monoclinic MnGe2Se4 (space group C2/m) was studied in HSE06+D3, where its largest atomic magnetic moment equals 4.47 μB and its magnetization equals 0.00 T.
Within G0W0 from r²SCAN, orthorhombic ZnMo2Re2S8 (space group Imm2) is found to have a calculated direct–fundamental quasiparticle gap difference (G₀W₀, electron–hole interaction neglected) of 0.08 eV.